Computed values

## CuZnAs (space group F-43m), +1% biaxial strain in the (001) plane
PBE+D3(BJ) results
density of electronic states g(E) within roughly 0.2 eV on either side of the Fermi level: 0.112 states/eV per atom

## CuIn4 (space group Ccce)
MS2 results
density of electronic states g(E) within roughly 0.2 eV on either side of the Fermi level: 0.380 states/eV per atom

## WMoC2 (space group Pmm2), +0.8% strain applied along the [010] axis
PW91 results
density of electronic states g(E) within roughly 0.2 eV on either side of the Fermi level: 0.191 states/eV per atom
⟨v_F⟩: 4.825 10⁵ m/s

## CrB-type HfAl
MS2 results
density of electronic states g(E) within roughly 0.2 eV on either side of the Fermi level: 0.540 states/eV per atom
⟨v_F⟩: 5.030 10⁵ m/s

## MnHgSSe (space group P3m1)
RPBE results
remark: doubtful
density of electronic states g(E) within roughly 0.2 eV on either side of the Fermi level: 0.040 states/eV per atom
spin polarization near the Fermi level: 38.75 %

## CoVSe4 (space group Cmmm), pressure: 10 GPa
AM05 results
density of electronic states g(E) within roughly 0.2 eV on either side of the Fermi level: 0.710 states/eV per atom

## Sr2TaSnO6 (space group P4/mmm)
revPBE+SOC results
density of electronic states g(E) within roughly 0.2 eV on either side of the Fermi level: 0.123 states/eV per atom

## PbCuPF (space group P4/mmm)
PBE+D3(BJ) results
density of electronic states g(E) within roughly 0.2 eV on either side of the Fermi level: 0.198 states/eV per atom
⟨v_F⟩: 10.25 10⁵ m/s

## HfZrN2 (space group P-6m2), -0.8% isotropic strain within the (0001) plane
DFT-PBE results
density of electronic states g(E) within roughly 0.2 eV on either side of the Fermi level: 0.259 states/eV per atom

## SnGe (space group P-6m2), +2% isotropic strain within the (11-20) plane
DFT-PBEsol results
density of electronic states g(E) within roughly 0.2 eV on either side of the Fermi level: 0.069 states/eV per atom
ΔE vs. the undeformed cell: 7.470 meV/atom
⟨σ_∥⟩ (tension positive): 2.122 GPa

## WMo (space group Cmmm), -1% isotropic strain within the (100) plane
RPBE results
density of electronic states g(E) within roughly 0.2 eV on either side of the Fermi level: 0.531 states/eV per atom

## ReMoS3Se (space group P3m1)
PBE+D3(BJ) results
density of electronic states g(E) within roughly 0.2 eV on either side of the Fermi level: 0.489 states/eV per atom
spin polarization near the Fermi level: 17.50 %
maximum spin magnetic moment on a single atom: 0.422 Bohr magnetons

## Nb2CN (space group P4/mmm), +0.5% isotropic strain within the (001) plane
DFT (LDA) results
density of electronic states g(E) within roughly 0.2 eV on either side of the Fermi level: 0.447 states/eV per atom
⟨v_F⟩: 7.809 10⁵ m/s

## WMoCuAl5 (space group P4/mmm), +1.6% isotropic strain within the (001) plane
DFT-PBEsol results
remark: doubtful
density of electronic states g(E) within roughly 0.2 eV on either side of the Fermi level: 0.138 states/eV per atom

## delta2-molybdenum mononitride
DFT (LDA) results
density of electronic states g(E) within roughly 0.2 eV on either side of the Fermi level: 0.796 states/eV per atom

## CoNiAl2 (space group P4/mmm)
PW91 results
density of electronic states g(E) within roughly 0.2 eV on either side of the Fermi level: 0.461 states/eV per atom
⟨v_F⟩: 4.899 10⁵ m/s
spin polarization near the Fermi level: 19.92 %
maximum spin magnetic moment on a single atom: 0.527 Bohr magnetons

## stannite-type copper manganese tin selenide
DFT-PBEsol results
density of electronic states g(E) within roughly 0.2 eV on either side of the Fermi level: 0.210 states/eV per atom
spin polarization near the Fermi level: 9.48 %
maximum spin magnetic moment on a single atom: 4.007 Bohr magnetons

## rock-salt LaSb (space group Fm-3m), at 1 GPa
DFT (r2SCAN) results
remark: doubtful
density of electronic states g(E) within roughly 0.2 eV on either side of the Fermi level: 0.081 states/eV per atom

## Cr2TiS4 (space group C2/m), +1% strain applied along the [001] axis
DFT-PBEsol results
density of electronic states g(E) within roughly 0.2 eV on either side of the Fermi level: 0.518 states/eV per atom
spin polarization near the Fermi level: 28.23 %
maximum spin magnetic moment on a single atom: 2.428 Bohr magnetons
ΔE vs. the undeformed cell: 0.597 meV/atom
uniaxial normal stress (compression negative): 1.175 GPa

## EuTiO3 (europium titanium oxide) (space group Pm-3m)
LDA (VWN) results
remark: doubtful
density of electronic states g(E) within roughly 0.2 eV on either side of the Fermi level: 0.794 states/eV per atom
spin polarization near the Fermi level: 73.80 %

## SrMg3 (space group P6_3/mmc), +0.75% isotropic strain within the (0001) plane
DFT-PBEsol results
density of electronic states g(E) within roughly 0.2 eV on either side of the Fermi level: 0.705 states/eV per atom
⟨σ_∥⟩ (tension positive): 0.366 GPa

## MgPb (space group Pmma), +1% strain applied along the [010] axis
DFT-PBE results
density of electronic states g(E) within roughly 0.2 eV on either side of the Fermi level: 0.420 states/eV per atom
⟨v_F⟩: 11.07 10⁵ m/s
uniaxial normal stress (compression negative): 0.178 GPa

## IrPt3Ge2Si2 (space group Pm)
vdW-DF-cx results
density of electronic states g(E) within roughly 0.2 eV on either side of the Fermi level: 0.261 states/eV per atom

## Mn3AuZn2 (space group Cmmm), -1.6% uniaxial strain along [001]
DFT-PBEsol results
density of electronic states g(E) within roughly 0.2 eV on either side of the Fermi level: 0.841 states/eV per atom
spin polarization near the Fermi level: -60.85 %
maximum spin magnetic moment on a single atom: 3.198 Bohr magnetons
ΔE vs. the undeformed cell: 0.729 meV/atom
uniaxial normal stress (compression negative): -1.072 GPa